Calculated properties

Task: estimate the r2SCAN meta-GGA result for Hf2CuAl [Amm2].
Answer: theoretical electronic band gap 0.0 eV

Q: What does r2SCAN meta-GGA give for Cm(IO3)3 [#14]?
A: The cell volume per atom is 16 Å³ per atom.